gaseous OsO4, name: osmium tetroxide
functional: binary-encounter-Bethe (BEB) theory on Hartree-Fock orbitals with an ωB97M-V threshold
remark: not checked against measurements; its ionization threshold is unsure; Hartree-Fock's electronic state may differ from DFT's
total electron-impact ionization cross section at 15 eV: 0.328 Å²
total electron-impact ionization cross section at 20 eV: 1.51 Å²
total electron-impact ionization cross section at 30 eV: 4.21 Å²
total electron-impact ionization cross section at 50 eV: 7.01 Å²
total electron-impact ionization cross section at 70 eV: 8.10 Å²
total electron-impact ionization cross section at 100 eV: 8.53 Å²

rhombohedral perovskite lanthanum aluminum oxide, F_{O}–Hᵢ center, lowest formation energy configuration for each q
functional: DD-r2SCAN
remark: rough, as the host's stress is far from linear; not checked against measurements
lowest principal value of the elastic dipole (positive if it expands the crystal) (charge 0): 0.3 eV
middle principal value of the elastic dipole (positive if it expands the crystal) (charge 0): 8.1 eV
highest principal value of the elastic dipole (positive if it expands the crystal) (charge 0): 25.2 eV

substitutional Ta on Al sites at the Σ3 (112)[11̄0] STGB in CsCl-structured NiAl, boundary loaded with 1.24 solute atoms per nm²
functional: r²SCAN
remark: not checked against measurements
segregation energy from the same sort of site in bulk NiAl (negative if bound) (most stable site): -0.07 eV

monoclinic hafnium dioxide [P2₁/c, no. 14], O vacancy, fourfold-coordinated O site, +2 charge state, free-carrier scattering neglected, defect concentration 1×10²⁰ cm⁻³, directionally averaged
functional: r2SCAN + T-matrix and Boltzmann transport
remark: this method missed its lab check on dopants that give free carriers; the defect's scattering is probably a little low; the host's anharmonic force constants fit less well than usual; a lower structure may have been missed; this charge state may not be the stable one
lattice thermal conductivity at 200 K: 15.1 W/(m K)
lattice thermal conductivity at 400 K: 8.06 W/(m K)
lattice thermal conductivity at 600 K: 5.69 W/(m K)

octafluorocyclobutane adsorbed on AlN(0001), with NH2 on three in four of the top Al atoms and NH3 on the rest, coverage 1.00 per nm², intact
functional: r2SCAN+rVV10
remark: the slab has an unscreened polarization field
shortest nonbonded distance from adsorbate F to surface H: 2.56 Å

tetragonal (P42/nmc) ZrO2 with Ce on 12.5% of the cation sites, clamped to the polar phase's (111) plane at 0% biaxial strain, in its own lowest orientation, one quasi-random Zr28Ce4O64 cell
functional: PBEsol
remark: the same calculation in r2SCAN+rVV10 missed its lab check
mean static permittivity (at fixed strain): 49.4
static permittivity normal to the film (at fixed strain, with its fourfold axis at about 55° to the film's normal): 48.4
lowest principal static permittivity (at fixed strain): 22.4
middle principal static permittivity (at fixed strain): 61.3
highest principal static permittivity (at fixed strain): 64.4

Si(100)-(2×1), with one H on each dimer atom, etch step (*Ge)(*Si)(*SiH)SiH + HCl(g) → (*Si)(*SiH)SiHCl + *GeH (HCl breaking the Si-Ge back bond; Ge in place of one of the site's Si neighbours), 1.18 nm² cell
functional: RPBE//r2SCAN+rVV10
remark: r2SCAN+rVV10 missed its lab check on barriers; a lower path may exist
activation barrier (from the adsorbed state): 1.59 eV
transition-state energy (relative to the separated reactants): 1.73 eV
reverse barrier: 1.37 eV
overall barrier (largest rise from any state to a later one): 1.73 eV

reaction RuI₂* → RuI* + I* on Ru/Si-terminated CsCl-type RuSi(110)
functional: RPBE//rev-vdW-DF2
remark: this method puts whole depositions too far uphill
reaction energy (each species adsorbed separately): 0.47 eV

aqueous oxidation of the Si-C bond of Si(OH)3-CH3 (a cluster model of a low-k organosilicate) by HO2⁻, microsolvated by 3 additional H2O, c(etchant) = 1 mol/L, oxidation in multiple steps
functional: PBE0-D3(BJ)/SMD//B3LYP-D4
remark: this method missed its lab check
Gibbs energy of the reactant complex relative to the separated reactants (25 °C): -12.8 kJ/mol
Gibbs energy of the first transition state relative to the separated reactants (Si-O forms, 25 °C): 39.3 kJ/mol
Gibbs energy of the intermediate relative to the separated reactants (adduct, 25 °C): 32.7 kJ/mol
Gibbs energy of the second transition state relative to the separated reactants (C-O forms, Si-C breaks, O-O breaks and H transfer, 25 °C): 101.6 kJ/mol
Gibbs energy of the product complex relative to the separated reactants (25 °C): -327.9 kJ/mol

the reaction Al(C2H5)2Cl* → Al(C2H5)Cl* + C2H5* on Al/Ir-terminated IrAl(110)
functional: r2SCAN+rVV10//rev-vdW-DF2
remark: the same calculation in rev-vdW-DF2 missed its lab check
activation barrier from the adsorbed reactant: 0.09 eV
energy of the transition state relative to the gas-phase reactant: -2.33 eV

HBr/TiO₂(110) (rutile, 5.2 molecules nm⁻² adsorbed on the clean surface), removal of one surface atom as TiBr4(g), lateral cell area of 1.15 nm²
functional: rev-vdW-DF2//r2SCAN+rVV10
remark: not checked against measurements; an upper bound; sensitive to the slab's thickness
removal energy (at the easiest site found, with any ligands taken from the surface): 2.21 eV

tetragonal (P42/nmc) ZrO2 with La on 3.12% of the cation sites and Cl on 1.56% of the anion sites, stress-free, one quasi-random Zr31LaO63Cl cell
functional: r2SCAN+rVV10
remark: the tetragonal cell is distorted, and is tetragonal only on average
density: 6.003 g/cm³
effective polar phonon frequency: 200 cm-1

splitting of surface-bound Mo(NH)F into surface-bound MoNF and one hydrogen adatom on the (001) face of beta-Mo₂N terminated by molybdenum and nitrogen
functional: r2SCAN+rVV10//rev-vdW-DF2
remark: this method puts whole depositions too far uphill
reaction energy (each species adsorbed separately): 0.20 eV

O vacancy in a stack of orthorhombic Hf0.5Zr0.5O2 between TiN(111) electrodes, interface 2, 1.4 Å from the electrode's outermost plane, site bonded to 2 Hf and 3 Ti, 6.3×10¹³ /cm²
functional: LAK
remark: one site in one model; far spins add noise; not checked against measurements
formation energy at the electrode's Fermi level (against O2 molecules): 5.28 eV
scavenging energy to move this site's O into the electrode (negative if favourable) (between the electrode's inner atoms): 6.78 eV
scavenging energy to move this site's O into the electrode (negative if favourable) (in a vacancy of N that the electrode already has): 0.52 eV
energy to move this site's O to the nearer interface (negative if favourable): -0.51 eV

zinc substituting for hafnium near the interface of amorphous HfO₂ on amorphous InGaZn₄O₇, 5-coordinated site (all O) in amorphous HfO₂, 1.0 Å away from interface 1
functional: TASK
remark: one site in one model; a metastable level in HSE06; the glass itself may hold the carrier; the same calculation in HSE06 missed its lab check
transition level above valence band of amorphous InGaZn4O7 (+2/+1): 0.31 eV
transition level above valence band of amorphous InGaZn4O7 (+1/0): 0.13 eV
transition level above valence band of amorphous InGaZn4O7 (0/-1): 0.66 eV
transition level above valence band of amorphous InGaZn4O7 (-1/-2): 0.48 eV

amorphous SiO₂ with 4.1 OH/nm², inhibitor layer of (diethylamino)trimethylsilane (bound by SiMe3(NEt2) + H* → SiC3H9* + C4H11N), lateral cell area: 1.45 nm²
functional: rev-vdW-DF2//r2SCAN+rVV10
remark: r2SCAN+rVV10 missed its lab check on layers' densities and losses; one patch of a glass that a learned potential made; the slab has a lower form
saturation coverage (until sites run out or further molecules gain over 0.5 eV less than the first): 2.8 molecules per nm²